Simulation summary

Task: estimate the r2SCAN result for a Ga atom (bonded to 3 O and 1 H; to 4 O without the defect; 1.85 Å from the defect) at an O vacancy holding two H (charge 0; as two H on metals; the missing O was bonded to 2 Ga and 1 Zn; nearest metals Ga at 1.7 Å, Ga at 1.9 Å, Zn at 3.4 Å, In at 3.9 Å and Ga at 4.1 Å) in low-density a-InGaZnO4 model with ρ = 5.24 g·cm⁻³ (remark: such values missed their lab check; a learned potential made the glass).
Answer: quadrupole interaction constant C_Q of the ⁷¹Ga nucleus 33.4 MHz and electric-field-gradient (EFG) asymmetry η 0.30